Simulation summary

rhombohedral Ga$_{3}$B$_{2}$P$_{3}$Sb$_{2}$ (R3m), (11$\bar{2}$0) slab, thickness t = 7.5 Å by r2SCAN+SOC (remark: doubtful: it includes the strain energy of another functional's geometry) -> surface formation energy 0.47 J/m^2
tetragonal Ru$_{2}$CuO$_{6}$ (ruthenium copper oxide) (P4$_{2}$/mnm), (100) slab, thickness t = 6.7 Å by HSE06 hybrid DFT (remark: doubtful: it includes the strain energy of another functional's geometry) -> surface formation energy 0.86 J/m^2